- Zn3Al13 intermetallic [Amm2]: DFT (r2SCAN) ρ × λ (worst axis) 7.43 ×10⁻¹⁶ Ω m²